Computed values

Within DFT-HSE06, a phosphorus-on-sulfur substitution in W2SSeTe2 [P3m1] (1 out of 4) is found to have a computed HOMO-LUMO energy gap ΔE$_{HL}$ of 0.000 eV.
A (11-20) surface slab of CoPt (t$_{film}$ ≈ 8 Å, surface ∥ parent {110}_cubic, outermost Co → Ni) was studied in optB88-vdW, where its density of states within about 0.2 eV of the Fermi energy equals 1.391 states/eV per atom, its spin polarization ratio near the Fermi energy equals -62.85 % and its maximum atom-resolved spin moment equals 1.842 Bohr magnetons.
a (11-20)-oriented ordered Hg$_{0.5}$Zn$_{0.5}$Se surface [P3m1] (thickness t = 8.3 Å) was studied in DFT-PBE, where its CBM depth below vacuum equals 4.14 eV.
SrPdAuGe$_2$ [F222] was studied in vdW-DF-cx, where its density of states within about 0.4 eV of the Fermi energy equals 0.443 states/eV per atom.
A sheet of WMoTe4 [Cm] (4 layers) was studied in vdW-DF2 (remark: doubtful), where its CBM depth below vacuum equals 4.19 eV.
a (0 1 0)-oriented ordered In$_{0.8}$Al$_{0.2}$Sb surface [Cm] (thickness t = 9.1 Å) was studied in DFT-PBEsol, where its E$_{vac}$ − E$_{VBM}$ equals 4.65 eV.
HfZrSn$_2$S$_8$ [Pm] was studied in rev-vdW-DF2, where its computed smallest valence-to-conduction band gap at the same k-point equals 1.120 eV.
orthorhombic ZnGeN$_2$ was studied in PET-OMAD-S (machine-learned potential), where its enthalpy of formation equals -0.34 eV atom⁻¹.
In$_2$Ga$_2$AlP$_5$ [R3m] was studied in PET-OMat-S (machine-learned potential), where its elastic tensor component C$_{44}$ equals 34.39 GPa, its VRH Poisson's ratio equals 0.263, its calculated Vickers hardness (empirical relation) equals 5.819 GPa, its polycrystalline longitudinal sound velocity equals 5.492 km/s, its polycrystalline transverse sound velocity equals 3.115 km/s and its Debye temperature from elastic wave velocities equals 362.4 K.
Chlorine replacing oxygen (next to 1 Ge) in Sn$_2$GeSiO$_8$ [I-4] (12.5% Cl-doped) was studied in DFT-PBEsol, where its mean distance between the dopant and the closest atom equals 2.457 Å and its relative change in volume per atom equals 37.89 %.
Al3P2As [P3m1] was studied in DFT-PBEsol, where its enthalpy of formation equals -0.52 eV atom⁻¹.
a (1 0 0)-oriented Ni$_2$InSb surface [Pmn2$_1$] (thickness t = 3.8 Å) was studied in DFT-PBE, where its work function φ equals 4.32 eV.
Al substituting for Ge (site 2 of 2) in GeSi2N4 [Pm] (1 in 4) was studied in DFT-PBE (remark: doubtful: it includes the strain energy of another functional's geometry), where its ΔE$_{sub}$ equals -1.55 eV.
Mn$_9$AgIr$_2$N$_3$ [P-3m1] was studied in DFT-r2SCAN, where its magnetization M equals 2.14 Bohr magnetons per atom.
A neutral vacancy on the oxygen sublattice (4-fold site) in InAlO$_3$ [R32] (40 atoms per supercell) was studied in DFT-PBE, where its mean outward relaxation of the nearest neighbours around the defect equals -0.091 Å and its maximum host-atom displacement equals 0.369 Å.
A neutral As-on-Al antisite in GaAlPAs [R3m] (28-atom cell, from the pure elements) was studied in DFT (LDA) (remark: doubtful: it includes the strain energy of another functional's geometry), where its E$_{form}$ equals 2.62 eV.
Within DFT-PBE, a (1 1 0)-oriented NbP surface [I4$_1$md] (thickness t = 3.5 Å) is found to have a work function φ of 4.30 eV.
Within DFT-PBE, titanium replacing bismuth in a sheet of BiSbSeTe$_2$ (site fraction 1/4) (remark: doubtful) is found to have a work function φ of 4.12 eV.
The (111) surface of W [Im-3m] (5.5 Å film) was studied in DFT (LDA), where its density of states within about 0.2 eV of the Fermi energy equals 0.838 states/eV per atom.
Within DFT-PBE, a (11-20)-oriented MgLa$_2$TiO$_6$ surface [R-3] (thickness t = 8.4 Å) is found to have an E$_{vac}$ − E$_{VBM}$ of 5.90 eV.
Ga substituting for Si in Zr2Si [I4/mcm] (1 in 8) was studied in DFT-PBEsol, where its density of states within about 0.4 eV of the Fermi energy equals 0.619 states/eV per atom.
ordered ZnS$_{0.5}$Se$_{0.5}$ [R3m] was studied in DFT-PBE (remark: doubtful: it includes the strain energy of another functional's geometry), where its enthalpy of formation equals -0.73 eV atom⁻¹.
Within DFT (LDA), a neutral Ge vacancy (site 1 of 5) in SiGe [Cm] (30-atom cell) is found to have a computed HOMO-LUMO energy gap ΔE$_{HL}$ of 0.000 eV.
a (0 1 0)-oriented MgSn$_2$O$_3$ surface [P2$_1$/m] (thickness t = 8.0 Å) was studied in DFT-PBE, where its avg. NN distance r$_{NN}$ equals 2.079 Å, its film thickness measured between the outermost atomic centers equals 6.084 Å and its separation of the closest pair of atoms equals 1.967 Å.